Calculated properties

## single Cl-for-O substitution in an amorphous oxide with cation composition In:Ga:Zn = 3:2:1, mean over sites
HSE06 (relaxed in HSE06) + transition-state theory with r2SCAN prefactors results
remark: a learned potential made the glass; not checked against measurements; a lower hop is often missed; one hop doesn't show how mobile it is
log10 of the lowest-barrier hop's rate per second (charge +1, Cl moves to another place, at 100 °C): -10.6
log10 of the lowest-barrier hop's rate per second (charge +1, Cl moves to another place, at 250 °C): -3.8
log10 of the lowest-barrier hop's rate per second (charge +1, Cl moves to another place, at 400 °C): 0.0

## gas-phase dissociative ionization e⁻ + MnCp(CO)2(PF3) → Mn(CO)2(PF3) + Cp⁺ + 2 e⁻
B2GP-PLYP-D3(BJ)//ωB97X-D3(BJ) results
remark: not checked against measurements; the double hybrid and the other functionals disagree; spin-contaminated
thermochemical threshold energy at 0 K: 14.59 eV

## clean (110) facet of rutile-structured TiO<sub>2</sub>, reaction Ti(SCH3)4* + 4 H* (on O) → Ti vacancy holding 4 H + Ti(SCH3)4(g) at a top Ti atom (originally bonded to 5 O), 1.15 nm² cell
r2SCAN+rVV10 results
remark: not checked against measurements; a state may be metastable; sensitive to the slab's thickness
desorption energy of the etch product: 3.07 eV

## zero-bias junction of FE Hf<sub>0.5</sub>Zr<sub>0.5</sub>O<sub>2</sub>(001) (Pca2_1) with Ti-terminated TiN(111) on both sides, 8 cation planes thick, ordered alloy, rock-salt TiN strained to fit the film, abrupt single-domain model, polarization counted from cubic fluorite, with 1/2 O added for each outermost cation at its top interface
LDA on r2SCAN+rVV10 geometries results
remark: not checked against measurements; electrons in the film probably pin an interface's barrier; such voltages were far off in lab checks, mostly with the wrong sign
built-in voltage (top electron barrier minus bottom, at zero displacement field): 0.04 V

## reaction Ir(CO)* → Ir* + CO* on Si-terminated IrSi(011) (axes b < a < c) precovered with 15.3 Si per nm², 1.57 nm² cell
rev-vdW-DF2 results
remark: this method missed its lab check on clean surfaces' barriers; the surface itself rearranges; an adsorbed state may be short-lived; the barrier may be far too high, as the path may not begin at the reactant's lowest pose; the layer is metastable; only an estimate, as no saddle converged
reverse activation barrier from the separately adsorbed products: 0.25 eV

## (100) surface of Si<sub>0.5</sub>Ge<sub>0.5</sub>, reconstructed p(2×2) with buckled dimers and initially bare, after adsorbing 6.5 HF per square nanometre, removal of one surface atom as SiF3(g), 1.23 nm² cell
HSE06//r2SCAN+rVV10 results
remark: not checked against measurements; a rebuilt layer, which a real surface needn't reach; an upper bound; one random arrangement of the alloy
removal energy (at the easiest site found, with any ligands taken from the surface): 2.84 eV

## Ti<sub>2</sub>CN (I4<sub>1</sub>/amd), Cl hopping between interstitial positions, at rest Cl takes a site of C and pushes that atom out, at the highest saddle for diffusion in three dimensions, Cl next to 2 N and 4 Ti and 2 C, host N displaced off the lattice sites
r2SCAN results
shortest Cl-N distance: 1.95 Å
shortest Cl-Ti distance: 2.14 Å
shortest Cl-C distance: 2.28 Å
distance of Cl from the nearest ideal N site (a vacated one): 1.24 Å
length of Cl's hop: 1.27 Å

## thermal ALD of Mo3Si on Si-terminated Mo3Si(110) from MoH2Cp2, then SiH4, then H2, doses: 10 Pa for 2 s then 100 Pa for 10 s then 100 Pa for 10 s, with 5 s purges
a mean-field microkinetic model on optB88-vdW//rev-vdW-DF2 (worse than guessing on published processes) results
remark: this model missed its lab check; growth from the precursor alone may be false; the model has no sink for the precursor's carbon, so any that stays limits growth; no growth of Mo3Si; that may be false, as this functional puts deposition too far uphill
net Mo growth per cycle (100 °C): 0.00 atoms/nm²
net Si growth per cycle (100 °C): 0.00 atoms/nm²